## MgCu2O4 in Imma, substitutional nitrogen on the oxygen site (next to 2 Cu and 2 Mg), 6.25% N-doped
HSE06 hybrid DFT results
maximum local spin moment: 1.008 μB

## Ti3S2SeTe3 in R3
rev-vdW-DF2 results
formation energy from the elements: -1.06 eV per atom